Computed values

ωB97X-D3(BJ) run on transition state of the gas-phase ligand exchange Hf(N(CH3)2)3Cp + Si2H6 → HfH(N(CH3)2)2Cp + CH3N(CH3)SiH2SiH3, on the singlet potential energy surface finished: magnitude of the imaginary wavenumber = 103 cm⁻¹, length of the extra hafnium-silicon bond connecting the two reaction partners = 3.32 Å, Mayer bond index of the additional Hf–Si bond joining the two reactants = 0.13, Hirshfeld fragment charge (first reactant) = 0.11 e